FePdNi(100) slab in #107, film 6.5 angstroms in thickness by DFT-PBEsol → density of states within about 0.2 eV of the Fermi level 0.963 states/eV per atom, spin polarisation near the Fermi level -66.07 %
Pd₂Ni(110) slab in #71, film 10.8 angstroms in thickness by SOGGA → density of states within about 0.2 eV of the Fermi level 1.661 states/eV per atom, spin polarisation near the Fermi level -76.83 %, largest spin moment on one atom 0.948 μB
RhNiCu₂(010) slab in #12, film 5.1 angstroms in thickness by DFT-HSE06 → density of states within about 0.2 eV of the Fermi level 0.284 states/eV per atom, spin polarisation near the Fermi level -31.28 %, largest spin moment on one atom 1.348 μB
Mo₂N in #59 by MVS → density of states within about 0.2 eV of the Fermi level 0.350 states/eV per atom
Mo₈Ru(110) slab in #139, film 13.2 angstroms in thickness by WC (remark: doubtful) → density of states within about 0.2 eV of the Fermi level 1.075 states/eV per atom
LuSn2 in Cmcm, (001) surface, 6.4 Å film by r²SCAN+SOC → density of states within about 0.2 eV of the Fermi level 0.690 states/eV per atom
Pd₄Au₃Sn₂(010) slab in #12, film 8.3 angstroms in thickness by DFT-HSE06 (remark: doubtful) → density of states within about 0.2 eV of the Fermi level 0.282 states/eV per atom
ZrAgZn₂ in #225 by rev-vdW-DF2 → density of states within about 0.2 eV of the Fermi level 0.468 states/eV per atom, mean Fermi velocity 4.940 10⁵ m/s
ZrMo₂SiC₄(11-20) slab in #156, film 5.1 angstroms in thickness by DFT-HSE06 → density of states within about 0.2 eV of the Fermi level 0.195 states/eV per atom
Pd₂AuTe₆ in #162 by DFT-r2SCAN → density of states within about 0.2 eV of the Fermi level 0.524 states/eV per atom
Ti₅In₄Al(101) slab in #123, film 8.7 angstroms in thickness by DFT-r2SCAN → density of states within about 0.2 eV of the Fermi level 0.904 states/eV per atom
Nb₃Al₂(100) slab in #127, film 10.4 angstroms in thickness by DFT-PBEsol → density of states within about 0.2 eV of the Fermi level 0.784 states/eV per atom
U₂Ni₂In(100) slab in #127, film 7.4 angstroms in thickness by DFT-r2SCAN (remark: doubtful: the cell isn't fully relaxed) → density of states within about 0.2 eV of the Fermi level 1.120 states/eV per atom, spin polarisation near the Fermi level 43.43 %, largest spin moment on one atom 2.568 μB
Ti₄RuAg in #123 by DFT-PBEsol → density of states within about 0.2 eV of the Fermi level 0.593 states/eV per atom, shear modulus (Hill average) 74.22 GPa, Young's modulus (Hill average) 190.5 GPa, elastic constant C11 281.2 GPa, elastic constant C12 77.24 GPa, elastic constant C13 107.4 GPa
Fe5Al2 in R-3m, (0001) surface, 11.6 Å film by DFT-HSE06 → density of states within about 0.2 eV of the Fermi level 0.333 states/eV per atom, spin polarisation near the Fermi level -40.42 %, largest spin moment on one atom 2.983 μB
HfPd₂P₂(11-20) slab in #164, film 5.8 angstroms in thickness by DFT-r2SCAN → density of states within about 0.2 eV of the Fermi level 0.469 states/eV per atom
La₂Pd₄P₃ in #119 by r²SCAN+SOC → density of states within about 0.2 eV of the Fermi level 0.224 states/eV per atom
Ti3TaSn2 in P-3m1 by r²SCAN+SOC → density of states within about 0.2 eV of the Fermi level 0.715 states/eV per atom
YPdBi2 in P4/nmm, (100) surface, 9.2 Å film by DFT-r2SCAN → density of states within about 0.2 eV of the Fermi level 0.482 states/eV per atom
Nb₂Fe(100) slab in #139, film 4.7 angstroms in thickness by N12 → density of states within about 0.2 eV of the Fermi level 1.122 states/eV per atom, spin polarisation near the Fermi level -2.35 %, largest spin moment on one atom 2.258 μB
Sc6PAs5 in C2/m, (010) surface, 5.7 Å film by DFT-r2SCAN → density of states within about 0.2 eV of the Fermi level 0.370 states/eV per atom
CaRu₂C₂(100) slab in #139, film 5.7 angstroms in thickness by TM → density of states within about 0.2 eV of the Fermi level 0.485 states/eV per atom
NbAu₂Ag(11-20) slab in #160, film 8.7 angstroms in thickness by DFT-r2SCAN → density of states within about 0.2 eV of the Fermi level 0.598 states/eV per atom
GeSi₆C(11-20) slab in #160, film 5.5 angstroms in thickness by MS-PBEl (remark: doubtful) → density of states within about 0.2 eV of the Fermi level 0.255 states/eV per atom